Computed values

- a-HfO2 slab with 6.7 surface OH per nm², reaction HfCl4 → HfCl3* + Cl* at a full inhibitor layer of phenylphosphonic acid (bound by PhPO3H2 + OH* → PC6H5O3* + H* + H2O; 3.3 per nm²), less one molecule per cell,, 1.19 nm² slab cell, gas phase at 10 Pa: transition-state theory on optB88-vdW//r2SCAN+rVV10 (remark: not checked against measurements; in the adsorbed product the ligand only bridges to the surface; one patch of a glass that a learned potential made; the product can fall back, so it assumes a further step that takes 1 s; with estimated vibrations) lg(r_net / s⁻¹) per site, competing pathways excluded, T = 150 °C -6.6, lg(r_net / s⁻¹) per site, competing pathways excluded, T = 250 °C -5.2, lg(r_net / s⁻¹) per site, competing pathways excluded, T = 350 °C -5.2